First-principles data

crystal & space group & system & method & remark & result \\
\hline
MgPb2 (11-20) surface & #187 & slab thickness = 3.5 Å & PBEsol & - & work function Φ 3.96 eV \\
In2GaAs3 & Cm & under -1% of biaxial strain in the (001) plane & PBE & - & unit-cell edge length a 7.422 Å; unit-cell parameter b 12.68 Å; cell parameter along the c axis 4.224 Å \\
Mg2ZnO3 & - & film with its surfaces parallel to the (001) planes, thickness ≈ 9 Å, indexed as {110} in the underlying cubic cell, Ca substituted for the outermost Mg & PBE+rVV10L & - & ionisation energy 2.97 eV \\
rock-salt NbC & Fm-3m & - & AM05 & doubtful & DOS near EF (about ±0.4 eV) 0.366 states/eV per atom \\
CoAg (11-20) surface & #187 & slab thickness = 6.7 Å & WC & doubtful: it includes the strain energy of another functional's geometry & surface formation energy 1.43 J/m2 \\
SnGe3O8 & #3 & - & PBEsol & - & volume 9.9 Å³ per atom \\
3R-MoSSe & - & 2D form, thickness 1 layer & PBE+D3(BJ) & - & cleavage energy 0.57 J/m2 \\
SnPbSi4C5Ge & #6 & - & revTPSS & - & calculated electronic band gap 0.00 eV \\